Calculated properties

tetragonal Cu2BeSiS4 in I-42m, substitutional P impurity at the Si site / HSE06 / transition level above valence band (+1/0) 1.23 eV / transition level below conduction band (+1/0) 1.48 eV / transition level above valence band (0/-1) 1.34 eV / transition level below conduction band (0/-1) 1.37 eV / transition level above valence band (-1/-2) 2.61 eV / transition level below conduction band (-1/-2) 0.10 eV
monoclinic ordered Ge0.4375Si0.5625 in Pm, missing Ge atom, at (0.63, 0, 0.63), Wyckoff 1a / r2SCAN with HSE06 band edges / emission width at 300 K (hole capture at charge -2) 0.21 eV
Sc5S6 in C2/m, dilute Si solute / r2SCAN (remark: it replaces S; with a chemical potential of -3.11 eV for the replaced atom) / heat of solution from its element 0.23 eV
MoS1.487O0.513 in R3m, random alloy / HSE06 / computed band gap with spin-orbit coupling 1.45 eV / least direct gap at the points calculated 2.32 eV / computed gap bowing -0.50 eV